Within DFT (PBEsol), AlB2-type titanium diboride (space group P6/mmm) (ε_[11-20] = +3.6%, uniaxial) is found to have a density of states within about 0.2 eV of the Fermi level of 0.131 states/eV per atom, an energy relative to the unstrained cell of 19.87 meV/atom and a uniaxial stress, positive in tension of 21.51 GPa.